Calculated properties

NaBiF6 [R-3, rhombohedral] by DFT-r2SCAN -> shear elastic modulus 9.3 GPa, tensile modulus 21.8 GPa, negative ratio of transverse to axial strain 0.18, volumetric mass density 4.59 g/cm³, bulk modulus of elasticity 10.0 GPa, universal elastic anisotropy index 5.0
ScHf$_{5}$N$_{3}$ [C2/m] by DFT-r2SCAN -> shortest Hf–N bond length 2.21 Å, shortest Sc–N bond length 2.22 Å